With HSE06, we obtain for the (11-20) surface of KGeO6I in P312 (5.0 Å film) a computed Eg (direct) of 3.119 eV.
With optB86b-vdW, we obtain for Sc2Mn2CoAl in C2/m (remark: doubtful: it includes the strain energy of another functional's geometry) a formation energy from the elements of -0.30 eV/atom.
Calculations on IrSr3C3P2N in Pm with PBEsol yield a V/N of 20.5 Å³ per atom.
With HISS+SOC, we obtain for cesium potassium rhodium chloride (Cs2KRhCl6) in Fm-3m a computed band gap Eg of 4.30 eV.
With PBEsol, we obtain for Mg3Rh3Bi in R-3m a density of electronic states g(E) within roughly 0.4 eV on either side of the Fermi level of 0.428 states/eV per atom.
Calculations on Nb2Ir2In in P4/mbm with PBEsol (remark: without LO-TO splitting) yield a highest phonon wavenumber at q = 0 (without LO–TO splitting) of 266 cm^-1.
Calculations on a neutral Al-on-Ti antisite defect (Al_{Ti}) (site 2 of 3) in Ti-Ta-Co-Al compound Ti3TaCoAl5 in P4mm (vs. pure elements, 40 atoms/cell) with r²SCAN+SOC (remark: doubtful: it includes the strain energy of another functional's geometry) yield a formation energy of 0.40 eV.
With PBEsol, we obtain for the (110) surface plane of Ru-Co-Ni-Al compound Ru2CoNi2Al5 in P4mm (6.2 Å slab) a WF of 4.92 eV.
With PET-OMat-S (machine-learned potential), we obtain for the (10-10) surface plane of thallium cobalt trichloride in P63/mmc (11.7 Å slab) a specific surface energy of 0.04 J m-2.
With r2SCAN, we obtain for a neutral Sb-on-Ni antisite (site 1 of 2) in Ni6InSb in P-6m2 (24-atom cell) a density of electronic states g(E) within roughly 0.4 eV on either side of the Fermi level of 0.710 states/eV per atom.
Calculations on the (001) surface of Pd4Ag in Immm (13.8 Å film) with HISS (remark: doubtful: it includes the strain energy of another functional's geometry) yield a specific surface energy of 1.62 J m-2.
With r2SCAN, we obtain for a neutral Ta vacancy (V_{Ta}) in Ta-Fe-Zn compound TaFe4Zn in F-43m (supercell of 24 atoms) an average outward movement of the atoms coordinating the defect site of -0.009 Å and a maximum host-atom displacement of 0.067 Å.
Calculations on the (0001) surface of NbMo3 in R-3m (3.7 Å film) with PBEsol yield a WF of 3.90 eV.
Calculations on the (100) surface plane of chromium tin oxide (CrSnO4) in I-4m2 (3.8 Å slab) with HSE06 (remark: doubtful: it includes the strain energy of another functional's geometry) yield a specific surface energy of 0.67 J m-2.
Calculations on the (100) surface plane of magnesium lanthanum iridium silicide (MgLaIrSi2) in I-4m2 (8.2 Å slab) with optB86b-vdW yield a density of electronic states g(E) within roughly 0.2 eV on either side of the Fermi level of 0.657 states/eV per atom.
Calculations on the (100) surface plane of Mn-Pd-Ag compound Mn2Pd6Ag in C2/m (8.2 Å slab) with PBEsol (remark: not the ground state) yield a net spin moment of 1.04 μ_B/atom.